Within HSE06 with spin–orbit coupling, the junction between Al$_{0.8125}$In$_{0.1875}$Sb and InAs on a (001) InAs$_{0.75}$Sb$_{0.25}$ substrate is found to have a CBO (InAs − Al0.8125In0.1875Sb) of -1.509 eV, a VBO (Al0.8125In0.1875Sb − InAs) of 0.187 eV, a calculated band gap of Al0.8125In0.1875Sb of 1.446 eV and a calculated band gap of InAs of 0.124 eV.
Within r2SCAN with HSE06 band edges, Ru$_2$Si/InGaAs$_2$(110) (remark: this method failed a lab check: a barrier's change between two contacts on one III–V crystal; this method failed a lab check: a barrier's change between two nitrides or other such compounds on Si or Ge) is found to have an electron barrier height of -0.28 eV and a hole barrier height of 0.80 eV.
I41/amd Sn(101) on F-43m BP(110) was studied in r2SCAN+rVV10, where its shortest nearest-neighbor distance across the interface equals 2.35 Å and its dipole-induced potential shift at the interface equals -1.51 eV.
Pnna BiNbO$_4$(010) deposited on Cmc2$_1$ Ge$_2$ON$_2$(110) was studied in r2SCAN+rVV10, where its ideal work of separation equals 1.93 J m-2, its shortest nearest-neighbor distance across the interface equals 1.78 Å and its dipole-induced potential shift at the interface equals -2.10 eV.
Pm-3m TmTl(100) on P-4m2 AlInP2(001) [zincblende (100)] was studied in r2SCAN+rVV10 (remark: this method failed a lab check: work of separation), where its ideal work of separation equals 2.63 J m-2.
Pnma IrSi(101) deposited on Pnma SnS(100) was studied in r2SCAN+rVV10, where its shortest nearest-neighbor distance across the interface equals 2.28 Å and its dipole-induced potential shift at the interface equals 1.02 eV.
P6/mmm YSi$_2$(10$\bar{1}$1) deposited on P$\bar{3}$m1 Ge$_2$Sb$_2$Te$_5$(0001) was studied in r2SCAN+rVV10 (remark: this method failed a lab check: work of separation), where its ideal work of separation equals 0.53 J m-2.
a vertical MoTeSe/HfS$_2$ heterostructure of monolayers was studied in r2SCAN+rVV10 with HSE06 band edges, where its CBO (MoTeSe − HfS$_2$) equals 0.643 eV.
Within HSE06, the P$\bar{4}$m2 InGaSb$_2$(001) [zincblende (100)]/I$\bar{4}$2d ZnSnSb$_2$(100) interface, coincidence cell 3 (remark: not checked against measurements) is found to have a VBO (InGaSb$_2$ − ZnSnSb$_2$) of -0.02 eV and a CBO (InGaSb$_2$ − ZnSnSb$_2$) of -0.26 eV.
Pnma Pt$_2$Ge$_3$(001)/Fm$\bar{3}$m CdO(100) was studied in r2SCAN+rVV10 with HSE06 band edges (remark: this method failed a lab check: a barrier's change between two metals on one substrate), where its electron barrier height equals -1.30 eV and its hole barrier height equals 2.18 eV.
MoTe2 on SnSe2 was studied in r2SCAN+rVV10 with HSE06 band edges (remark: unreliable, as it has next to no gap), where its CBO (MoTe$_2$ − SnSe$_2$) equals 1.147 eV.
Within r2SCAN+rVV10 with HSE06 band edges, the Fm$\bar{3}$m Ar(111)/P$\bar{3}$m1 SrMg$_2$Sb$_2$(0001) interface is found to have a VBO (Ar − SrMg$_2$Sb$_2$) of -7.16 eV and a CBO (Ar − SrMg$_2$Sb$_2$) of 1.95 eV.
Within r2SCAN with HSE06 band edges, Ca$_3$Au/CdTe(110) (remark: this method failed its lab check) is found to have an electron barrier height of -0.29 eV and a hole barrier height of 1.53 eV.
the R$\bar{3}$m RbTbSe$_2$(10$\bar{1}$4)/P2$_1$/c La$_2$SiO$_5$(100) interface was studied in r2SCAN+rVV10 with HSE06 band edges (remark: 4f levels left out), where its VBO (RbTbSe$_2$ − La$_2$SiO$_5$) equals 2.00 eV and its CBO (RbTbSe$_2$ − La$_2$SiO$_5$) equals -1.70 eV.
Within r2SCAN+rVV10 with HSE06 band edges, the Pnnm In$_4$Se$_3$(100)/I4/m Ga$_2$Te$_5$(101) interface is found to have a VBO (In$_4$Se$_3$ − Ga$_2$Te$_5$) of 0.18 eV and a CBO (In$_4$Se$_3$ − Ga$_2$Te$_5$) of -0.69 eV.
Pm$\bar{3}$m SmRh(110) deposited on I$\bar{4}$3d Sc$_4$C$_3$(110) was studied in r2SCAN+rVV10, where its shortest nearest-neighbor distance across the interface equals 2.10 Å and its dipole-induced potential shift at the interface equals 0.88 eV.